Computed values

amorphous HfO2 surface with an OH density of 6.7 nm⁻², reaction [CH3S]* + HfCl4 → Cl* + [CH3S]HfCl3 at a full inhibitor layer of methanethiol (bound by MeSH + OH* → CH3S* + H2O; 3.3 per nm²), less one molecule per cell,, in-plane cell area 1.19 nm², pressure of the gas 10 Pa / transition-state theory on ωB97M-V//r2SCAN+rVV10 (remark: not checked against measurements; from a constrained structure, not a true saddle; in the adsorbed product the ligand only bridges to the surface; one patch of a glass that a learned potential made; the true top may be higher; with estimated vibrations) / log10 of the net turnover frequency in s⁻¹ at 150 °C, neglecting competing reactions: -1.3 / log10 of the net turnover frequency in s⁻¹ at 250 °C, neglecting competing reactions: 1.6 / log10 of the net turnover frequency in s⁻¹ at 350 °C, neglecting competing reactions: 3.9
bare W(110) surface, reaction Hf(NMe2)4 → C8H23HfN4* + H* (by C-H scission; Hf(NMe2)4 = tetrakis(dimethylamido)hafnium) at a full inhibitor layer of benzenethiol (bound by PhSH → C6H5S* + ½ H2; 2.0 per nm²), less one molecule per cell,, in-plane cell area 1.48 nm², pressure of the gas 10 Pa / transition-state theory on r2SCAN+rVV10 (remark: not checked against measurements; assumes that the H is carried off; with estimated vibrations) / log10 of the net turnover frequency in s⁻¹ at 150 °C, neglecting competing reactions: 4.1 / log10 of the net turnover frequency in s⁻¹ at 250 °C, neglecting competing reactions: 4.1 / log10 of the net turnover frequency in s⁻¹ at 350 °C, neglecting competing reactions: 4.0
clean TiN(100), reaction [C6H6N]* + Ru(cymene)(chd) → [C6H6N]Ru(cymene)* + chd (Ru(cymene)(chd) = (1,3-cyclohexadiene)(p-cymene)ruthenium) at a full inhibitor layer of aniline (bound by aniline → C6H6N* + ½ H2; 4.5 per nm²), cell footprint 1.78 nm² / r2SCAN+rVV10 (remark: not checked against measurements; from a constrained structure, not a true saddle) / TS energy relative to separated reactants: 5.77 eV / activation barrier from the adsorbed state: 6.39 eV
amorphous Si3N4 with 4.3 NH2 and 4.3 NH per nm², reaction C9H22NO3Si* → C9H20O3Si + NH2* at a full inhibitor layer of (3-aminopropyl)triethoxysilane (bound by APTES → SiC9H22NO3* + H*; 1.7 per nm²), 1.16 nm² cell / transition-state theory on optB88-vdW//r2SCAN+rVV10 (remark: r2SCAN+rVV10 missed its lab check on layers' densities and losses; its edge-sharing tetrahedra may be unusually reactive; one patch of a glass that a learned potential made; the slab has a lower form) / Arrhenius activation energy Ea,f of the forward step, T = 250 °C: 2.68 eV / log10 of the forward rate constant in s⁻¹ at 250 °C: -13.3 / log10 of the reverse rate constant in s⁻¹ at 250 °C: -10.9 / EA (Arrhenius) for volatile product desorption at 250 °C: 1.44 eV / log10(k_des/s⁻¹) of the gaseous product at 250 °C: 5.8
amorphous SiO2 surface with an OH density of 4.1 nm⁻², H2O adsorbed on a full inhibitor layer of CF3COOH (bound by CF3COOH + OH* → C2O2F3* + H2O; 3.4 per nm²), in-plane cell area 1.45 nm², pressure of the gas 10 Pa / transition-state theory on r2SCAN+rVV10 (remark: this method missed its lab check on layers' densities and losses; one patch of a glass that a learned potential made; the slab has a lower form) / log10(θ) at adsorption-desorption equilibrium for the intact molecule, 250 °C, reactions ignored: -6.3
bare Ru(0001) surface, reaction TiBr4 → TiBr4* (between the inhibitors) at a full inhibitor layer of butanethiol (bound by BuSH → C4H9S* + ½ H2; 5.7 per nm²), less one molecule per cell,, cell footprint 1.57 nm² / r2SCAN+rVV10 (remark: not checked against measurements; the inhibitors move aside, over an unknown barrier) / reaction energy from the separated reactants to the adsorbed products: -1.83 eV
bare Cu(100) surface, tricarbonyl(trimethylenemethane)ruthenium adsorbed, cell footprint 1.01 nm² / r2SCAN+rVV10 (remark: the adsorbed molecule has a nearly broken bond) / adsorption-induced dipole moment per cell, positive if its positive end points away from the surface: -0.02 e Å / work-function shift on adsorption: -0.02 eV / ZPE correction to E_ads: -0.14 eV / entropy change upon adsorption within the harmonic approximation, T = 250 °C, p = 1 bar: -181 J/(mol K)
Si(100)-(2×1), with one H on each dimer atom, tetraisopropoxohafnium adsorbed, 2.36 nm² cell / ωB97M-V//r2SCAN+rVV10 (remark: not checked against measurements) / adsorption energy for molecular (undissociated) adsorption, negative if favorable: -0.92 eV
amorphous Al2O3 surface with an OH density of 7.2 nm⁻², Mo(CO)6 adsorbed on a full inhibitor layer of trimethoxy(phenyl)silane (bound by SiPh(OMe)3 + H* → SiC8H11O2* + CH4O; 1.8 per nm²), less one molecule per cell,, cell footprint 1.11 nm² / r2SCAN+rVV10 (remark: one patch of a glass that a learned potential made; the slab has a lower form) / minimum interatomic distance between O of the adsorbed molecule and Al of the substrate surface: 2.32 Å / z-position of the precursor Mo relative to the top heavy atom of the undisturbed layer: 0.4 Å / Bader charge of the adsorbate: -0.04 e
amorphous MoO3 with 4.1 OH per nm² (a model of molybdenum's native oxide), carrying the product of O-H* + Ru(tmm)(CO)3 → O-Ru(CO)3(tmm·H)*, reaction Ru(CO)3(tmm·H)* + H2 → Ru(CO)2(tmm·H)(H2)* + CO, 1.46 nm² cell / r2SCAN+rVV10 (remark: not checked against measurements; one patch of a glass that a learned potential made) / reaction energy from the separated reactants to the adsorbed products: 0.82 eV / reaction energy from the separated reactants to the separated products: 1.04 eV / product desorption energy: 0.22 eV
Mo(110) with a (2×1) array of threefold-coordinated O adatoms at a coverage of 0.5 ML, reaction RuCp2 → C10H9Ru* + H* (by C-H scission, on the surface's metal atoms; RuCp2 = bis(cyclopentadienyl)ruthenium), in-plane cell area 1.12 nm², pressure of the gas 10 Pa / transition-state theory on optB88-vdW//r2SCAN+rVV10 (remark: r2SCAN+rVV10 missed its lab check on sticking probabilities) / Arrhenius activation energy of the reaction from the adsorbed state at 250 °C: 0.71 eV / log10 of the forward rate constant from the adsorbed state (s⁻¹) at 250 °C: 5.5 / log10 of the reverse rate constant in s⁻¹ at 250 °C: 5.8 / log10 of the reactive uptake coefficient at 250 °C: -3.9
wurtzite CoO(0001) with 5.7 bridging OH per nm² (a model of cobalt's native oxide), carrying the product of O-H* + RuCpEt(CO)2 → O-RuEt(CO)2* + CpH, H2 adsorbed, cell footprint 1.40 nm² / optB88-vdW//r2SCAN+rVV10 (remark: not checked against measurements; this method nearly closes the oxide's gap) / adsorption energy for molecular (undissociated) adsorption, negative if favorable: -0.09 eV